Calculated properties

We ran r2SCAN+rVV10 on Bi3 In1 Se6 (Pm) and found that its shear modulus G is 18 GPa and its Young's modulus E is 46 GPa. When D019 Ti3Ga is calculated with PBEsol+DMFT at 600 K with a fixed double counting, paramagnetic, the paramagnetic DMFT band gap is 0.0 eV, the effective mass enhancement from dynamical mean-field theory is 1.25, the DMFT electronic specific heat coefficient per formula unit is 8.8 mJ/(mol K²), the largest equal-time local moment ⟨m_z²⟩^(1/2) from dynamical mean-field theory (DMFT) is 1.67 μB and the largest long-lived local moment of the paramagnet along a single axis from dynamical mean-field theory is 0.16 μB. When the (170) face of Hg1 Ni1 Pr1 (Cmcm) (without spin polarization) is calculated with r2SCAN, the surface formation energy is 1.0 J/m^2. When Cs1 I3 V1 (P63/mmc) is calculated with r2SCAN+rVV10, the calculated density is 4.89 g/cm3, the formation energy ΔEcp relative to the most competing phases is -31 meV/atom and the E_coh per atom is 3.26 eV atom⁻¹. We ran r2SCAN on Al2 Se4 Sr1 (Fddd) and found that its ΔEf is -1.5 eV atom⁻¹. We ran r2SCAN on Co1 P1 Sc2 (Amm2) and found that its ΔEf is -1.0 eV atom⁻¹. We ran HSE06 on ZnAlCrO4 (Imma) and found that its largest atom-resolved magnetic moment is 2.45 μB, its net magnetization is 0.00 T and its energy by which FM order is favored over the best competing order is -16 meV per magnetic atom. We ran PBEsol+DMFT at 600 K with a fixed double counting, paramagnetic on C1 Ga1 Nb1 V1 (P-3m1) and found that its paramagnetic DMFT band gap is 0.0 eV, its effective mass enhancement from dynamical mean-field theory is 1.18, its DMFT electronic specific heat coefficient per formula unit is 6.5 mJ/(mol K²), its largest equal-time local moment ⟨m_z²⟩^(1/2) from dynamical mean-field theory (DMFT) is 1.81 μB and its largest long-lived local moment of the paramagnet along a single axis from dynamical mean-field theory is 0.18 μB. When AgAl3As2Se2 (P-4m2) is calculated with r2SCAN, the calculated density is 4.33 g/cm3, the formation energy ΔEcp relative to the most competing phases is 18 meV/atom and the E_coh per atom is 3.72 eV atom⁻¹. When Cu3 Rh1 Ti8 (P4/mmm) is calculated with r2SCAN, the magnetic moment is 0.0 Bohr magnetons per atom. When InIrO4 (P21/c) is calculated with r2SCAN, the mean atomic volume is 12 Å³/atom. When Cu2B2Se3S (C2) is calculated with HSE06, the calculated Eg is 2.4 eV.